Computed values

We ran r2SCAN on the calcium magnesium gold antimonide CaMgAu₂Sb₂ (Pm) and found that its n(Au 5d) per atom summed over filled states is 9.7, its occupied Au 5d band centre relative to EF is -5.83 eV, its n(Sb 5s) per atom summed over filled states is 1.8, its occupied Sb 5s band centre relative to EF is -10.22 eV, its n(Sb 5p) per atom summed over filled states is 4.2 and its occupied Sb 5p band centre relative to EF is -3.60 eV.
We ran r²SCAN+rVV10 on SrPd2Bi2 (P4/nmm) and found that its computed Eg is 0.00 eV. Measurements on it find a band gap of 0 eV (CaBe2Ge2 type, a metal, no gap).
When the strontium palladium gold germanide Sr₂Pd₄AuGe₃ (P4̄m2) is calculated with r2SCAN, the colour parameter L* is 80, the color coordinate a* is 3, the b* value is 10 and the C* is 11.
When C₂₃H₁₅NO (P1̄) is calculated with r²SCAN+SOC, the SOC-corrected r2SCAN band gap is 1.38 eV.
We ran r²SCAN+rVV10 on the barium bismuth uranium sulfide Ba₂BiUS₆ (C2/m) and found that its U spin moment magnitude (with SOC) is 1.10 μ_B.
When C14H14MnN10 (P21/c) is calculated with r²SCAN+rVV10, the n(H 1s) per atom summed over filled states is 0.6 and the occupied H 1s band center relative to the valence band maximum is -6.57 eV.
When the potassium palladium platinum bromide K₂PdPtBr₆ (Fm3̄m) is calculated with r²SCAN+rVV10, the ΔEf is -0.97 eV/atom.
When the zirconium antimonide ZrSb (P6₃/mmc) is calculated with r²SCAN+rVV10, the ΔEf is -0.81 eV/atom.